Crystal & Space group & System & Theory & Remark & Result & experiment \\
\hline
MgSn₂As₂ & R-3m & - & GGA-PBEsol & - & lowest zone-centre optic mode frequency (negative when imaginary) 67.64 cm^-1 & - \\
Hf5ZrC3N3 & P3m1 & neutral N vacancy (site 1 of 3), 36-atom cell & GGA-PBEsol & - & DOS near E_F (about ±0.4 eV) 0.238 states/eV per atom & - \\
NaTl₂CrCl₆ & P-3m1 & - & HISS & - & calculated E_g 4.53 eV & - \\
Pt₂PdTe₆ & - & film, in (11-20) orientation,, thickness ≈ 10 Å, indexed as {10-10} in the underlying hexagonal cell & v2-sregTM & - & calculated E_g 0.00 eV & - \\
Mg₂HgS₃(010) slab & Fdd2 & 12.1 Å thin film & SCAN+rVV10 & - & calculated minimum direct band gap 2.405 eV & - \\
TiCrAlC & P-6m2 & - & r²SCAN & - & cell length a 2.931 Å; c 13.18 Å; crystallographic density D_x 4.704 g cm⁻³; mean nearest-neighbor separation 2.197 Å; minimum nearest-neighbour distance 1.974 Å & - \\
LaAg₄Al₂ & I4/mmm & - & r²SCAN & - & DOS near E_F (about ±0.2 eV) 0.387 states/eV per atom & - \\
SrZnBiSb & C2/m & neutral point defect v(Sr), 32-atom supercell, elemental reference states & SevenNet-0 (machine-learned potential) & - & formation enthalpy 2.37 eV & - \\
V₈N(100) slab & P4₂/mnm & 8.6 Å thin film & r2SCAN+rVV10 & - & DOS near E_F (about ±0.2 eV) 1.004 states/eV per atom & - \\
TiV₃C₂As₂ & Cm & - & HSE & - & calculated E_g 0.00 eV & - \\
Cu3SbSe4 & I-42m & - & GGA-PBEsol & - & DOS near E_F (about ±0.4 eV) 0.393 states/eV per atom & - \\
Y₆In₃O₂(101) slab & I4/mmm & 4.6 Å thin film & r²SCAN & - & surface energy γ 1.00 J/m^2 & - \\
Mg₂YAg & F-43m & neutral point defect Y(Mg) (next to 4 Mg and 4 Y), periodic cell with 32 atoms & GGA-PBEsol & - & DOS near E_F (about ±0.4 eV) 0.549 states/eV per atom & - \\
LaIrIn₄(001) slab & Pmma & 14.9 Å thin film & GGA-PBEsol & - & work function φ 3.40 eV & - \\
Sc₃ZnAl₃Ge₂ & P31m & point defect Si(Ge), site fraction 1/6 & GGA-PBEsol & - & ΔE_sub 0.05 eV & - \\
Ag₃Cu₂(101) slab & P4/nmm & 5.6 Å thin film & AM05 & - & work function φ 4.34 eV & - \\
K₄I₃Cl & Pm-3m & - & r²SCAN & - & electron effective mass 0.37 m_0 & - \\
anticotunnite Mg₂Si & - & point defect Pb(Mg) (12-fold site), site fraction 1/16 & OFR2 & - & DOS near E_F (about ±0.4 eV) 0.230 states/eV per atom & - \\
marrite (AgPbAsS₃) & - & (001) face, 10.9 Å thin film & HISS+SOC & - & conduction band minimum below the vacuum level 3.94 eV & - \\
NaLiO2 & Cmmm & - & HSE06+BSE & - & binding energy of the lowest Q = 0 exciton 3.564 eV; lowest bright exciton energy 3.424 eV & - \\
La₂Fe₄AsPN₂ & Amm2 & - & N12-SX & - & maximum local spin moment 2.966 μB & - \\
La₄YGa₅ & P4/mmm & - & PET-OMat-S (machine-learned potential) & - & E_form -0.57 eV per atom & - \\
CoNi & R-3m & - & N12 & - & calculated E_g 0.00 eV & - \\
BaCuSn & P-6m2 & - & HSE & - & DOS near E_F (about ±0.4 eV) 0.526 states/eV per atom & - \\
sodalite-type Ca₄Al₆O₁₃ & - & point defect Fe(Al), site fraction 1/12 & DFT-LDA & - & net spin magnetization integrated over the cell 5 μB; maximum local spin moment 3.522 μB & - \\
Ba₃Ga₂ & P4/mbm & neutral point defect v(Ga), periodic cell with 40 atoms & HSE & - & DOS near E_F (about ±0.4 eV) 0.928 states/eV per atom & - \\
Cu₄As(110) slab & I4/m & 4.1 Å thin film & r²SCAN & - & mean nearest-neighbor separation 2.466 Å; film thickness measured between the outermost atomic centers 2.803 Å; minimum nearest-neighbour distance 2.441 Å & - \\
ScOBr & Pmmn & sheet, 2 layers & r2SCAN+D3(BJ) & - & mean nearest-neighbor separation 2.266 Å & - \\
Ti₅ZnGa₂(100) slab & I4/mmm & 6.0 Å thin film & HISS & - & work function φ 4.03 eV & - \\
CuSbS₂(001) slab & C2/c & 5.3 Å thin film & DFT-LDA & - & conduction band minimum below the vacuum level 4.67 eV & CuSbS2 (Pnma): electron affinity 3.43 eV (XPS) \\
Na₂ScSbSe₄ & P2/m & point defect Sn(Sb), site fraction 1/4 & TASK & doubtful: the moment doesn't fit the electron count, so bands are partly filled on this k-mesh & net spin magnetization integrated over the cell 0.658 μB; maximum local spin moment 0.141 μB & - \\
CsFeMo₂O₈ & P-3 & neutral point defect v(Mo), 36-atom supercell, elemental reference states & GGA-PBEsol & not the ground state & formation enthalpy 9.81 eV & - \\